[DFT-r2SCAN] Sc2Ag3Zn4 [#164]: E_f = -0.2 eV per atom
[DFT-r2SCAN] Sc2CAs [#194]: E_f = -1.0 eV per atom